Simulation summary

According to r2SCAN+rVV10, the reaction La-O + NH3 → La-NH2 + H-O of one molecule with one La-O bond in La2Hf2O7 glass (one representative bond (d = 2.55 Å), attacked La with 8 O neighbours, leaving O with 1 Hf and 3 La neighbours at 101°, 111°, 115° to the bond, pre-reaction complex) (remark: a learned potential made the glass; other bonds change too) has an atoms-in-molecules (AIM) charge on the La undergoing attack of 2.15 e, a QTAIM charge of the leaving O atom of -1.36 e, a Bader charge of the nitrogen from the molecule of -1.45 e and a partial charge (Bader) on the transferred H of 0.44 e.
According to r2SCAN+rVV10, the reaction La-O + H2 → La-H + H-O of one molecule with one La-O bond in LaAlO3 glass (at one 2.79 Å bond picked for a low transition state, with the attacked La bonded to 6 O, and the leaving O to 4 La at angles of 87°, 127° and 130° to the bond, with the molecule beside it, before it reacts) (remark: a learned potential made the glass) has an atoms-in-molecules (AIM) charge on the La undergoing attack of 2.12 e, a QTAIM charge of the leaving O atom of -1.36 e, a partial charge (Bader) on the attacking H of the molecule of 0.02 e and a partial charge (Bader) on the transferred H of -0.05 e.